First-principles data

According to r2SCAN+rVV10, Y₆Bi₂As₃Te (space group C2/m, no. 12) has a ⟨V_Bader⟩(Y) of 16.4 Å³, a ⟨V_Bader⟩(Bi) of 42.0 Å³, a ⟨V_Bader⟩(As) of 34.9 Å³ and a ⟨V_Bader⟩(Te) of 40.2 Å³.
According to r2SCAN, the potassium magnesium ruthenium hydride K₂MgRuH₆ (space group P3̄m1, no. 164) has a volume of 14.8 Å³ per atom.
According to r2SCAN+rVV10, the yttrium uranium sulfide YUS₄ (space group C2/m, no. 12) has an in-plane electron effective mass of 10 mₑ, a me* (DOS) of 8.3 mₑ, a Nc at 300 K of 6e+20 per cm³, a gap to the next-higher conduction band in the same spin channel of 0.00 eV, a hole density-of-states effective mass of 23 mₑ and an effective density of states for holes at T = 300 K of 2.7e+21 per cm³.
At the r2SCAN + SOC level, the rubidium strontium iridium hydride RbSrIrH₆ (space group F4̄3m, no. 216) shows an Eg (r2SCAN+SOC) of 3.09 eV.
At the r2SCAN level, the sodium magnesium hydride Na₄Mg₃H₁₀ (space group I4/mmm, no. 139) shows an effective hole mass parallel to the ab plane of 0.80 mₑ and a hole effective mass along the c axis of 3.2 mₑ.
At the r2SCAN level, Ti4AgZn5 (space group P4/mmm) shows a ⟨V_Bader⟩(Ti) of 12.2 Å³, a ⟨V_Bader⟩(Ag) of 17.3 Å³ and a ⟨V_Bader⟩(Zn) of 17.6 Å³.
At the r2SCAN level, the dysprosium nickel carbide Dy₄Ni₁₃C₄ (space group Cmmm, no. 65) shows a plasma frequency of 2.04 eV, an rms Fermi velocity ⟨v_F²⟩^(1/2) of 2.00 ×10⁵ m/s, a product of electrical resistivity ρ and carrier mean free path λ of 26.5 ×10⁻¹⁶ Ω m², a minimum unscreened plasma frequency of 1.82 eV, a ħω_p (max) of 2.14 eV and a ρλ along the most favorable axis of 24.2 ×10⁻¹⁶ Ω m².
According to r2SCAN, the lanthanum nickel germanide La₃Ni₂Ge₄ (space group C2/m, no. 12) has a C11 of 138 GPa, a C12 of 63.4 GPa, a C13 of 48.4 GPa, a C22 of 151 GPa, a C23 of 64.7 GPa and a C33 of 145 GPa.